First-principles data

With r2SCAN+rVV10, we obtain for 1T-TiSe2 (P-3m1) a density of states within about 0.4 eV of the Fermi level of 0.295 states/eV per atom.